Computed values

With HSE03, we obtain for a (1 0 1)-oriented TiTa4Mo5 surface [P4/mmm] (film 9.4 angstroms in thickness) a WF of 3.8 eV.
Calculations on a (0 0 1)-oriented PbCdOCl2 surface [P21/c] (film 8.9 angstroms in thickness) with HSEsol yield a computed smallest direct gap of 3.629 eV.
With DFT (r2SCAN), we obtain for the neutral Sb vacancy in Ag6InSb [P4/mmm] (32-atom host supercell) a mean outward relaxation of the nearest neighbours around the defect of -0.076 Å and a largest atomic shift in the host crystal of 0.099 Å.
Calculations on a (0 0 1)-oriented W2Mo13 surface [P-1] (film 12.8 angstroms in thickness) with DFT (r2SCAN) (remark: doubtful: a label or description may not fit the structure that was computed) yield a surface energy σ of 3.6 J m-2.
Calculations on a (1 1 0)-oriented thortveitite-type cobalt(II) pyrophosphate surface (film 5.0 angstroms in thickness) with r²SCAN+rVV10 yield a highest spin moment of any atom of 2.619 Bohr magnetons.
Calculations on Cs2Ag2CrTe4 [C2/m] with HSE12s yield a DOS within ~0.4 eV of EF of 0.334 states/eV per atom, a spin polarisation of the electronic states near the Fermi level of 18.99 % and a highest spin moment of any atom of 3.647 Bohr magnetons.
With N12, we obtain for a (0 0 1)-oriented Pt6Ni2Al surface [C2/m] (film 7.7 angstroms in thickness) a magnetic moment of 0.0 μB/atom.
Calculations on a (1 0 0)-oriented InSbTe4 surface [C2/m] (film 11.1 angstroms in thickness) with DFT (r2SCAN) (remark: doubtful: it includes the strain energy of another functional's geometry) yield a surface energy σ of 0.1 J m-2.